First-principles data

Formula	Theory	Remark	Result
amorphous Ge20P10Se70	r²SCAN+rVV10	a learned potential made the glass	constant-volume specific heat (harmonic approximation, 500 K) 0.333 kJ/(kg K); constant-volume specific heat (harmonic approximation, 600 K) 0.336 kJ/(kg K)
Hf0.65Si0.22Y0.13O1.935 glass	r²SCAN with HSE06's shift	a learned potential made the glass	computed Tauc bandgap Eg 5.609 eV; refractive index n at λ = 633 nm 1.951